DFT results

Compound & Space group & System & Theory & Shortest H-Ta distance [Å] & Shortest H-N distance [Å] & Distance of H from the nearest ideal N site [Å] & Length of H's hop [Å] \\
\hline
Ta4N3 & I4/mmm & hydrogen hopping between interstitial positions, highest saddle point along the three-dimensional migration path, H adjacent to 2 Ta and 2 N & r2SCAN & 1.63 & 1.80 & 1.55 & 5.30 \\